- wurtzite AlN (P63mc), Ge on Al's site next to Ge on Al's site, charge +1, spin 1/2, about Cs symmetry, nucleus: Al with 4 N at 1.88 to 1.90 Å, 6.23 Å from the atom with the most spin, mean of 2 alike: HSE06 (remark: this charge is never the stable one) aluminum-27 nuclear quadrupole coupling eQV_zz/h 1.84 MHz, asymmetry parameter of the electric-field-gradient (EFG) tensor 0.06, Voronoi atomic spin population ρ 0.003 electrons, integrated s spin density inside the atomic PAW sphere 0.002 electrons, p-orbital spin population in the atom's PAW sphere 0.001 electrons
- corundum (alumina), zirconium–calcium defect pair (Zr$_{\mathrm{Al}}$–Ca$_{\mathrm{Al}}$), charge +2, spin 1, about C1 symmetry, nucleus: Al with 6 O at 1.80 to 2.19 Å, 2.19 Å from the atom with the most spin: DD-PBE0 on HSE06 geometries aluminum-27 nuclear quadrupole coupling eQV_zz/h -6.52 MHz, Voronoi atomic spin population ρ -0.008 electrons